DFT results

According to LAK, MoFe2AuN (space group P4/mmm) (remark: doubtful) has a DOS near E_F (about ±0.2 eV) of 0.676 states/eV per atom, a spin polarization ratio near the Fermi energy of -56.88 % and a largest local spin magnetic moment μ_spin of 3.092 μ_B.
According to vdW-DF-C09, MoCr3Al2C2 (space group P3m1) (+0.5% biaxial strain in the (10-10) plane) has a DOS near E_F (about ±0.2 eV) of 0.766 states/eV per atom.
According to SOGGA11, TaCoPtAl5 (space group Pmm2) has a DOS near E_F (about ±0.2 eV) of 0.442 states/eV per atom, a Voigt–Reuss–Hill shear modulus of 68.57 GPa, an E_VRH of 175.6 GPa, a Poisson's ratio from the Hill-averaged bulk and shear moduli of 0.280, a longitudinal sound velocity v_l (polycrystalline) of 5.328 km/s and a S-wave velocity of the polycrystalline material of 2.945 km/s.
At the LDA level, Ge1 Sn2 Te6 (space group P-3m1) shows a DOS near E_F (about ±0.2 eV) of 0.558 states/eV per atom.
At the r²SCAN level, Fe1 Ga3 Ir2 (space group P4/mmm) (keeping the FeCo2Ga3 lattice) (remark: doubtful: it relaxed to a cell whose proportions differ from the given one's by over 8%) shows a DOS near E_F (about ±0.2 eV) of 0.359 states/eV per atom, a Voigt–Reuss–Hill shear modulus of 112.8 GPa, an E_VRH of 304.1 GPa, a C11 of 594.6 GPa, a C12 of 199.1 GPa and a C13 of 305.5 GPa.
At the LDA level, iron monosilicide (space group P21/c) shows a DOS near E_F (about ±0.2 eV) of 0.874 states/eV per atom, a spin polarization ratio near the Fermi energy of -25.62 % and a largest local spin magnetic moment μ_spin of 0.830 μ_B.
According to PBEsol, Al1 Pb1 Ti6 (space group P-6m2) (remark: doubtful: the average over energy may be far from the value at the Fermi level itself, and can even change the other way) has a DOS near E_F (about ±0.2 eV) of 0.904 states/eV per atom.
At the revTPSS level, Ag4 Au3 Mg2 (space group C2/m) shows a DOS near E_F (about ±0.2 eV) of 0.242 states/eV per atom.
At the vdW-DF2 level, Cu4 Hg1 S5 (space group I-4) shows a DOS near E_F (about ±0.2 eV) of 0.749 states/eV per atom.
At the LDA level, As2 Fe1 Hf4 Zr2 (space group Amm2) shows a DOS near E_F (about ±0.2 eV) of 0.904 states/eV per atom.
At the HISS level, ordered Y2S0.5Te2.5 (space group C2/m) (keeping the Sc4STe5 lattice) shows a DOS near E_F (about ±0.2 eV) of 0.156 states/eV per atom.
At the rVV10 level, Mo1 Pt1 Ti2 (space group P4/mmm) shows a DOS near E_F (about ±0.2 eV) of 0.708 states/eV per atom and a ⟨v_F⟩ of 3.276 10⁵ m/s.